Calculated properties

crystal, space group, system, functional, remark, defect formation energy [eV]
tin monocarbide, No. 119, "neutral missing C atom, under -1.5% of biaxial strain in the (001) plane, 32-atom cell, Sn-rich", GGA-PBEsol, -, 2.01
HfZr4CN4, No. 12, "neutral missing N atom (next to 3 Hf and 3 Zr), 30-atom cell, from the pure elements", PET-OMAD-S (machine-learned potential), -, 3.45
ordered Hf0.75Zr0.25O2, No. 121, "neutral missing O atom (next to 1 Hf and 1 Zr), 24-atom cell, from the pure elements", r²SCAN, doubtful: it includes the strain energy of another functional's geometry, 6.55
Ge2N2O, No. 36, "neutral missing O atom, 30-atom cell, from the pure elements", vdW-DF-cx, doubtful: it includes the strain energy of another functional's geometry, 2.95
NbWSe4, No. 187, "neutral Nb on the W site, 24-atom cell, from the pure elements", r²SCAN, doubtful: it includes the strain energy of another functional's geometry, -0.97
W2Mo2SSe7, No. 156, "neutral missing Se atom (site 4 of 7), 36-atom cell, from the pure elements", PBE+D3(BJ), -, 3.07
HfZrO4, C2/m, "neutral Hf vacancy, 36-atom cell, from the pure elements", MACE-MPA-0 (machine-learned potential), -, 15.80
ordered W0.5Mo0.5Si2, No. 65, "neutral Si on the Mo site, 48-atom cell, from the pure elements", LDA, -, 5.62
HfZrNi2Sn2, R3m, "neutral Ni vacancy (next to 1 Hf, 4 Sn and 3 Zr), 24-atom cell, from the pure elements", GGA-PBE, doubtful: it includes the strain energy of another functional's geometry, 1.65
InAlSbBi, No. 160, "neutral missing Sb atom, 28-atom cell, from the pure elements", PET-OMat-S+D3(BJ) (machine-learned potential), -, 2.10
BiSb5Te9, No. 1, "neutral missing Sb atom (site 5 of 5), 30-atom cell, from the pure elements", r2SCAN+rVV10, doubtful: it includes the strain energy of another functional's geometry, 1.70
GeBiSbS4, R3m, "neutral Ge vacancy, 28-atom cell, from the pure elements", LDA, doubtful: it includes the strain energy of another functional's geometry, 1.04
ordered Sc0.5In0.5N, No. 123, "neutral missing Sc atom, 32-atom cell, from the pure elements", GGA-PBEsol, -, 8.94
InGa2SbBi2, No. 156, "neutral missing Bi atom (next to 3 Ga and 1 In), 24-atom cell, from the pure elements", GGA-PBEsol, -, 1.98
In3AlN4, Pm, "neutral Al-on-In antisite (site 2 of 3), 32-atom cell, from the pure elements", rev-vdW-DF2, -, -3.28
SnGe2SiO8, No. 12, "neutral missing O atom (next to 2 Ge and 1 Si), 36-atom cell, from the pure elements", GGA-PBE, doubtful: it includes the strain energy of another functional's geometry, 3.93